formula; space group; theory; result
silver hafnium fluoride Ag3HfF7; Cm, no. 8; HSE06; "calculated lowest direct bandgap 3.49 eV; calculated band gap with SOC 3.39 eV; calculated minimum direct band gap with spin-orbit coupling 3.43 eV"
strontium lead manganese bromide SrPb2MnBr8; P2/m, no. 10; r²SCAN+U+rVV10 shifted to the HSE06 gap; "absorption threshold for vertical transitions at α = 1 μm⁻¹ 4.05 eV; calculated absorption onset relative to the band gap 0.18 eV; absorption threshold for vertical transitions at α = 10 μm⁻¹ 4.42 eV; direct absorption coefficient at 589 nm 0.00 per μm; ideal solar cell efficiency η (thickness L = 0.5 μm, direct absorption) 0.0 %"
In5Ga5Bi; P-6m2; r2SCAN; Fermi-level density of states 0.28 per eV per atom
Cd3O2Cl2; P2_1/c, no. 14; r2SCAN; "nearest-neighbour Cd–O distance 2.12 Å; nearest-neighbour Cd–Cl distance 2.73 Å"
barium palladium oxide Ba4Pd2O; I4/mmm, no. 139; r2SCAN; formation energy per atom -1.07 eV per atom
thallium thorium chloride Tl2ThCl6; P2_1/c, no. 14; r²SCAN+rVV10; formation energy per atom -1.97 eV per atom
actinium copper gallium sulfide AcCu2GaS4; I222, no. 23; r2SCAN; formation energy per atom -1.16 eV per atom
V2Te2O7F2; P-1, no. 2; r²SCAN+U+rVV10; "m*e (∥ layers) 2.2 m_e; electron DOS mass mde 2.0 m_e; 300 K effective density of conduction-band states NC 6.9e+19 cm^-3; energy distance to the next-lowest conduction band with the same spin orientation 0.18 eV; spin splitting between the conduction band edges 0.50 eV; hole eff. mass 12 m_e"
Nd4Mg3Co2 intermetallic; P2/m, no. 10; r2SCAN; "Nd 5d projected DOS at the Fermi level (states/eV per Nd atom) 1.09; Co 3d projected DOS at the Fermi level (states/eV per Co atom) 0.51"
La6Ga2Al intermetallic; Immm, no. 71; r2SCAN; net magnetic moment μ 0.07 μB/atom
La2Zn5Si; Cmcm; r2SCAN; "ratio of absorption cross-section to particle volume for a small sphere suspended in water at wavelengths of 400 to 700 nm 14 μm²/μm³; ratio of absorption cross-section to particle volume for a small sphere suspended in water at wavelengths of 700 to 1350 nm 5.4 μm²/μm³"
Hg2Ba5Sb4O2; C2/m, no. 12; HSE06; calculated Eg 0.05 eV
RhPd6Pt intermetallic; P4/mmm, no. 123; r2SCAN; "magnetization 0.38 T; DOS spin polarization at EF -45 %"
VFe8; I4/mmm; r2SCAN; "V 3d projected DOS at the Fermi level (states/eV per V atom) 0.36; Fe 3d projected DOS at the Fermi level (states/eV per Fe atom) 0.48"
TiNiPd2 intermetallic; P4/mmm, no. 123; r2SCAN; "imaginary part of the interband dielectric function at 3 eV 21; imaginary part of the interband dielectric function at 5 eV 6.4"
SrCu3Al5 intermetallic; Cmcm, no. 63; r2SCAN; "optical reflectivity R at 450 nm 64 %; optical reflectivity R at 550 nm 60 %; optical reflectivity R at 633 nm 57 %; optical reflectivity R at 650 nm 57 %"